Calculations on Na4SiGeO6 (Cm) (1 + 1 superlattice) with LDA yield a mass density of 3.130 g/cc, an average nearest-neighbor distance ⟨dNN⟩ of 1.860 Å, a lattice parameter a of 6.072 Å, a b lattice parameter of 10.57 Å, a cell parameter along the c axis of 4.771 Å and an angle β between the conventional lattice vectors a and c of 90.10 degrees.